Simulation summary

CdZnSSe (space group R3m) was studied in r²SCAN, where its hole mass (harmonic mean over directions) equals 0.373 m_e. When Co2B (I4/mcm) is measured, the band gap is 0 eV (a metal, no gap). Co2B (space group I4/mcm) was studied in HSE, where its calculated band gap equals 0.0 eV. Within GGA-PBEsol, PdCo3Fe (space group P-1) (+1.5% uniaxial deformation along [010], cell otherwise fixed) is found to have a calculated band gap of 0.0 eV. Within r2SCAN+rVV10+SOC, ZnHg2BeTe4 (space group P-4m2) is found to have a volume of 30 Å³/atom. Al5Ni4Pt (space group P4/m) was studied in rSCAN (remark: doubtful: it includes the strain energy of another functional's geometry), where its energy of formation equals -0.7 eV/atom. Within HSE, SrAuZn2Ga (space group I4mm) (remark: without LO-TO splitting) is found to have a top optical phonon of 181 cm-1. Within DFT-LDA, MgSrPF (space group P4/nmm) is found to have a mean electron mass of 0.42 m_e. Within PET-MAD-S 1.6 (machine-learned potential), Zn4P2ClI (space group R-3m) is found to have a lowest optical phonon at the zone centre (negative if imaginary) of -90.42 cm⁻¹. Within vdW-DF3-opt2, AsSeBr (space group P3m1) is found to have an energy of formation of -0.4 eV/atom. Sr2Zn2GeSn (space group P-6m2) was studied in HSE, where its calculated band gap equals 0.0 eV. Within GGA-PBEsol, Ba2AgB2Se6 (space group C2/m) is found to have a volume of 25 Å³/atom. Within DD-RSH-CAM, Rb2SCl4Br2 (space group I4/mmm) is found to have a calculated band gap of 3.5 eV.